- InAlSi<sub>2</sub>Se<sub>6</sub> (P4/mbm): HSE calculated band-gap energy 1.60 eV
- Nb2O5 (Pmmn): HSE calculated band-gap energy 3.70 eV [measured: Nb2O5 (amorphous): band gap = 3.4 eV]
- NiBe<sub>3</sub> (I4/mmm): r²SCAN calculated band-gap energy 0.00 eV
- zinc molybdate (ZnMoO<sub>4</sub>) (Cmcm): HSE calculated band-gap energy 5.19 eV [measured: ZnMoO4 (wolframite, P2/c): band gap = 3.22 eV]
- Cd<sub>3</sub>GeAs<sub>2</sub>S<sub>2</sub> (P-4m2): r²SCAN calculated band-gap energy 0.00 eV
- AlGe2Se (R-3m): r2SCAN+rVV10 calculated band-gap energy 0.43 eV
- Ca<sub>7</sub>NiGa<sub>16</sub>Se<sub>16</sub>S<sub>16</sub> (P2): r2SCANh calculated band-gap energy 1.98 eV
- InGa<sub>6</sub>Se<sub>10</sub> (R32): r2SCAN+rVV10 calculated band-gap energy 1.79 eV
- W2Se3S (R3m): HSE calculated band-gap energy 1.70 eV
- Ag15CuTa15NbO48 (P1): r2SCANh calculated band-gap energy 1.76 eV
- BaSrZnTeO<sub>6</sub> (F-43m): HSE calculated band-gap energy 2.97 eV
- Y<sub>4</sub>Ge<sub>2</sub>N (I4/mmm): r²SCAN calculated band-gap energy 0.00 eV
- Pb<sub>3</sub>Hf<sub>2</sub>O<sub>10</sub> (Pbcn): HSE calculated band-gap energy 1.80 eV
- ScAlN<sub>2</sub> (Pna2<sub>1</sub>): HSE calculated band-gap energy 4.24 eV
- Ca<sub>2</sub>V<sub>3</sub>O<sub>8</sub> (C2/m): HSE calculated band-gap energy 2.47 eV
- BiScO3 (C2/c): DD-r2SCANH with spin-orbit coupling calculated band-gap energy 4.19 eV
- rhombohedral Al2MgS2SeTe (R3m, No. 160): r2SCAN+rVV10 calculated band-gap energy 2.20 eV
- La<sub>3</sub>Y<sub>3</sub>O<sub>8</sub>(NO<sub>3</sub>)<sub>2</sub> (P-1): r²SCAN calculated band-gap energy 2.30 eV
- Cu<sub>2</sub>Ga (R3m): r²SCAN calculated band-gap energy 0.00 eV
- Na<sub>4</sub>CuAgSb<sub>2</sub> (Pmma): HSE calculated band-gap energy 1.01 eV
- Sr<sub>7</sub>Bi<sub>23</sub>O<sub>40</sub> (C2/m): r2SCAN+rVV10 calculated band-gap energy 0.00 eV
- La12CuIr5O36 (P-1): HSE calculated band-gap energy 0.00 eV
- Cs<sub>20</sub>BiAs<sub>3</sub>S<sub>16</sub>F<sub>8</sub> (Amm2): DD-r2SCANH with spin-orbit coupling calculated band-gap energy 3.98 eV
- RuSbTe (Pnma): r²SCAN calculated band-gap energy 0.00 eV [measured: RuSbTe (P21/c): band gap = 0.5 eV]
- cesium hexafluoroarsenate (CsAsF<sub>6</sub>) (R-3): G0W0 with spin-orbit coupling calculated band-gap energy 11.25 eV
- Rb<sub>2</sub>Na<sub>4</sub>Ba<sub>6</sub>Sr<sub>3</sub>Te<sub>12</sub> (R3): G0W0 with spin-orbit coupling calculated band-gap energy 3.59 eV
- BaMgCu (P4/nmm): r²SCAN calculated band-gap energy 0.00 eV
- Ti<sub>3</sub>Cu<sub>16</sub>O (P-3): r²SCAN calculated band-gap energy 0.00 eV
- 2H-MoSe2 (P63/mmc): HSE calculated band-gap energy 1.60 eV [measured: band gap = 1.1 eV (2H, indirect, bulk)]
- Cu<sub>2</sub>TiO<sub>3</sub> (Fd-3m): HSE calculated band-gap energy 1.10 eV
- Mg<sub>5</sub>Ta<sub>4</sub>O<sub>15</sub> (P1): HSE calculated band-gap energy 4.95 eV
- PtSb<sub>2</sub>(PO<sub>4</sub>)<sub>2</sub>(P<sub>2</sub>O<sub>7</sub>)<sub>2</sub> (R-3): HSE calculated band-gap energy 2.54 eV